Calculated properties

HSE06 gives near-interface V_O, SiO2 on the polar faces of GaN (2.5 Å into the amorphous SiO2 from interface 1, the Ga face, (0001), of GaN against SiO2, at a site bonded to 2 Si) (remark: one site in one model; a metastable level; a lower state of another sort isn't counted; the defect moves or rebonds away from this site; a charge may be bound only by the small cell; this method missed its lab check) a +2/+1 CTL relative to the GaN VBM of 2.52 eV, a conduction band minimum of GaN minus the (+2/+1) charge transition level of 0.69 eV, a Fermi level above the amorphous SiO2 VBM at which charge states +2 and +1 have equal formation energy of 3.57 eV and a CTL (+2/+1) depth below the a-SiO2 CBM of 3.90 eV.

HISS gives an N vacancy near the pseudomorphic Al0.25Ga0.75N/GaN(0001) interface (3.6 Å into the GaN from interface 2, the N face, (000-1), of GaN against Al0.25Ga0.75N, at a site bonded to 4 Ga) (remark: one site in one model; the same calculation in HSE06 missed its lab check) a +3/+1 CTL relative to the GaN VBM of 0.89 eV, a +1/0 CTL relative to the GaN VBM of 3.58 eV and a 0/-1 CTL relative to the GaN VBM of 3.64 eV.

HSE06 gives an N vacancy near the interface of Al2O3 on GaN(0001) (6.2 Å into the GaN from interface 2, the N face, (000-1), of GaN against Al2O3, at a site bonded to 4 Ga) (remark: one site in one model; this method missed its lab check) a +3/+1 CTL relative to the GaN VBM of 0.39 eV, a conduction band minimum of GaN minus the (+3/+1) charge transition level of 2.82 eV, a Fermi level above the amorphous Al2O3 VBM at which charge states +3 and +1 have equal formation energy of 1.89 eV, a CTL (+3/+1) depth below the a-Al2O3 CBM of 3.55 eV, a +1/0 CTL relative to the GaN VBM of 3.01 eV and a conduction band minimum of GaN minus the (+1/0) charge transition level of 0.20 eV.

r2SCAN predicts that near-interface V_N, Si3N4 on the polar faces of GaN (5.1 Å into the amorphous Si3N4 from interface 1, the Ga face, (0001), of GaN against Si3N4, at a site bonded to 3 Si) (remark: one site in one model; one charge is only metastable; includes a wider rearrangement of the stack; the same calculation in HSE06 missed its lab check) has a 0/-1 CTL relative to the GaN VBM of 2.39 eV.